DFT-r2SCAN predicts that tetragonal Cl2Eu2O3Si (I4/m) has a specific heat cv at 298 K of 0.355 J/g·K.
r²SCAN+rVV10 predicts that NbS3-I (P-1) (at 600 K) has a lattice thermal conductivity along the a axis of 6.4 W m-1 K-1, a lattice thermal conductivity κl in the b direction of 9.6 W m-1 K-1 and a lattice part of the thermal conductivity along c of 0.91 W m-1 K-1.